Calculated properties

Within r²SCAN+SOC, Nb incorporated on the Ta sublattice in Ta$_{2}$Ba$_{3}$O$_{7}$ in I4/mmm, no. 139 (1 in every 4 substituted) (remark: doubtful: it includes the strain energy of another functional's geometry) is found to have a substitution energy of 0.0 eV.

Within RS-DDH, Cl incorporated on the Se sublattice in Ag$_{2}$BeGeSe$_{4}$ in I$\bar{4}$, no. 82 (1 in every 16 substituted) is found to have a calculated widest gap near the Fermi level of 0.844 eV, a calculated gap between filled and empty levels of 0.844 eV, a net spin moment of the cell of 1 μB and a largest spin moment on one atom of 0.224 μB.

Within hybrid DFT (HSE06), Be2Zn5Hg3Te10 in Pm is found to have a median energy of the optical transitions of 4.990 eV.

Within hybrid DFT (HSE06), a (10$\bar{1}$0) surface slab of VMoC$_{2}$ (about 10 Å thick, with germanium in place of the outermost carbon) is found to have a work function of 5.2 eV.

Within DFT-PBEsol, a (110)-oriented ScYGe$_{2}$ surface in Pmc2$_{1}$, no. 26 (9.4 Å thick) is found to have a density of states within about 0.2 eV of the Fermi level of 0.488 states/eV per atom.

The (100) surface of VMoRu in P4/nmm (7.5 Å film) was studied in DFT (r2SCAN), where its mean distance to the nearest neighbour equals 2.451 Å, its distance between the film's outermost nuclei equals 5.928 Å and its shortest distance between two atoms equals 2.276 Å.

CrPbCs$_{2}$Cl$_{6}$ in I4/m, no. 87 was studied in DFT-PBEsol, where its lattice constant a equals 7.448 Å and its lattice constant c equals 10.51 Å.

a (10$\bar{1}$0)-oriented SnTe surface in P6$_{3}$/mmc, no. 194 (11.2 Å thick) was studied in DFT-PBEsol, where its density of states within about 0.2 eV of the Fermi level equals 0.190 states/eV per atom.

Within hybrid DFT (HSE06), a (100) surface slab of SrTeO$_{4}$ (~8 Å thick) is found to have a calculated smallest direct gap of 2.991 eV.

Within r²SCAN+rVV10, a neutral Te vacancy in PtSnS$_{3}$Te in P3m1, no. 156 (24-atom supercell) is found to have a density of states within about 0.4 eV of the Fermi level of 0.279 states/eV per atom.

A neutral Pt vacancy in ScPtPd2 in P4/mmm (32-atom cell, from the pure elements) was studied in BEEF-vdW (remark: doubtful: it includes the strain energy of another functional's geometry), where its defect formation energy equals 1.8 eV.

Al$_{4}$Ta$_{7}$ZrC$_{4}$ in Cm, no. 8 was studied in DFT (r2SCAN), where its energy of formation equals -0.6 eV/atom.

Within vdW-DF2, a (010) film of FeCo5 (about 10 Å thick, with Pt for the outermost Co) is found to have a net moment of 1.3 μB/atom.

Within OFR2, Cd4Pt4SiGe3 in Pm (remark: doubtful: it includes the strain energy of another functional's geometry) is found to have an energy of formation of -0.3 eV/atom.

Within hybrid DFT (HSE06), a (010)-oriented Ca$_{6}$S$_{5}$ surface in C2/m, no. 12 (11.9 Å thick) is found to have a mean distance to the nearest neighbour of 2.765 Å, a distance between the film's outermost nuclei of 10.01 Å and a shortest distance between two atoms of 2.740 Å.

Within SG4, a neutral Pt vacancy (site 2 of 2) in Al$_{4}$Cu$_{3}$Pt$_{2}$ in P2/m, no. 10 (36-atom supercell) is found to have a density of states within about 0.4 eV of the Fermi level of 0.365 states/eV per atom.